Calculated properties

With LAK on r2SCAN geometries, we obtain for an O atom (bonded to 2 In, 1 Ga and 1 Zn; to 1 In, 1 Ga and 2 Zn without the defect; 1.80 Å from the defect) at an O vacancy (charge 0; the missing O was bonded to 3 In and 1 Ga; nearest metals In at 2.0 Å, Ga at 2.0 Å, In at 2.2 Å, In at 2.5 Å and Zn at 3.5 Å) in low-density amorphous InGaZnO$_{4}$ (4.75 g/cm³) (remark: such values missed their lab check; a learned potential made the glass) a ¹⁷O quadrupole coupling constant (C_Q) of -1.81 MHz. With r2SCAN ΔSCF on r2SCAN+rVV10 geometries, we obtain for a Cl atom (bonded to Hf; one of 4 alike) of intact adsorbed HfCl4 on dried a-SiO$_{2}$ slab with a free OH coverage of 1.4 nm⁻² and strained Si exposed at the surface (coverage 0.69 per nm²) (remark: not checked against measurements; one small patch, and a learned potential made the glass; the surface is metastable, as it has a lower form; at best metastable, as a reacted form is lower) a Cl 2p3/2 core-electron binding energy shift (ΔCEBE) relative to Cl bound to Hf in an isolated HfCl$_{4}$ molecule of -1.15 eV, a Cl 2p3/2 binding-energy shift excluding final-state relaxation, relative to Cl bound to Hf in gaseous HfCl$_{4}$ of -0.43 eV and a screening term in ΔE$_{B}$(Cl 2p3/2) relative to Hf-bound Cl in HfCl$_{4}$(g) of -0.72 eV. With RPBE//r2SCAN+rVV10, we obtain for (dimethylamino)trimethylsilane adsorbed on bare Ru(0001) (1.01 nm² cell) (remark: not checked against measurements) a molecular adsorption energy (negative if bound) of 0.72 eV. With r2SCAN ΔSCF, we obtain for interstitial O next to interstitial O in monoclinic HfO2 [P21/c] (charge -2, atom: O with 1 O at 1.45 Å and 4 Hf at 2.08 to 2.74 Å, part of the defect) (remark: such values missed their lab check) an O 1s BE shift referenced to the mean over O sites in the pristine host of 1.03 eV, an initial-state contribution to the O 1s core-level shift relative to the average over O sites in the perfect crystal of 1.03 eV and a screening contribution to the O 1s binding-energy shift vs. the oxygen site average in the pristine crystal of 0.00 eV.